W2FeB2 (space group Immm) / DFT-PBEsol / average DOS within approximately ±0.2 eV of the Fermi level: 0.537 states/eV per atom / G_VRH: 214.8 GPa / Hill-averaged Young's modulus: 538.3 GPa / ν_H: 0.253 / longitudinal sound speed in the polycrystalline material: 6.675 km s⁻¹ / shear sound speed (polycrystalline): 3.837 km s⁻¹
CaInSeS (space group R3m), constrained to the CaYSeS lattice / r2SCAN+SOC / average DOS within approximately ±0.2 eV of the Fermi level: 0.706 states/eV per atom / mean Fermi velocity ⟨v_F⟩: 2.273 10⁵ m/s
Ru2GeSn (space group P4/mmm) / r2SCAN+rVV10 / average DOS within approximately ±0.2 eV of the Fermi level: 0.199 states/eV per atom / mean Fermi velocity ⟨v_F⟩: 6.426 10⁵ m/s
W2Al (space group I4/mcm) / DFT-r2SCAN / average DOS within approximately ±0.2 eV of the Fermi level: 0.496 states/eV per atom / ħω_p (directional average): 3.976 eV / in-plane Drude plasma frequency: 3.104 eV / ω_p ∥ c: 5.307 eV / ⟨ρλ⟩ (orientational average): 15.23 10⁻¹⁶ Ω m² / resistivity–mean free path product in the basal plane: 24.23 10⁻¹⁶ Ω m²
ZrNi2Si2 (space group I4/mmm) / DFT-HSE06 / average DOS within approximately ±0.2 eV of the Fermi level: 0.365 states/eV per atom
Au5Pt (space group P4/mmm) / MN12-L / average DOS within approximately ±0.2 eV of the Fermi level: 0.337 states/eV per atom
Sr2MnO3 (space group Immm), under uniaxial strain of +1% in the [010] direction, other dimensions fixed / DFT (LDA) / average DOS within approximately ±0.2 eV of the Fermi level: 0.193 states/eV per atom / spin polarization around the Fermi energy: -31.35 % / maximum site-projected spin moment: 3.145 μB
CoAlGe (space group P4/nmm), +2% (110) biaxial strain, out-of-plane dimension fixed / DFT (LDA) / average DOS within approximately ±0.2 eV of the Fermi level: 0.515 states/eV per atom / spin polarization around the Fermi energy: 13.69 % / maximum site-projected spin moment: 0.435 μB
Sc4Al2CN (space group P-3m1), constrained to the Sc4Ga2CN lattice / AM05 / average DOS within approximately ±0.2 eV of the Fermi level: 0.615 states/eV per atom
Ru3Ir (space group P-6m2) / OFR2 / average DOS within approximately ±0.2 eV of the Fermi level: 0.764 states/eV per atom / mean Fermi velocity ⟨v_F⟩: 6.043 10⁵ m/s / E − E(P63/mmc): 25.70 meV/atom
Zr2AlSi2 (space group C2/c) / DFT-PBEsol / average DOS within approximately ±0.2 eV of the Fermi level: 0.456 states/eV per atom / G_VRH: 80.97 GPa / Hill-averaged Young's modulus: 204.0 GPa / ν_H: 0.260 / longitudinal sound speed in the polycrystalline material: 6.870 km s⁻¹ / shear sound speed (polycrystalline): 3.915 km s⁻¹
Ni7Al (space group I4/mmm), biaxially strained by +0.75% in the (100) plane / DFT-r2SCAN / average DOS within approximately ±0.2 eV of the Fermi level: 0.954 states/eV per atom / spin polarization around the Fermi energy: -58.43 % / maximum site-projected spin moment: 0.754 μB / strain energy: 0.887 meV/atom / half-trace of the in-plane stress tensor (compression negative): 1.791 GPa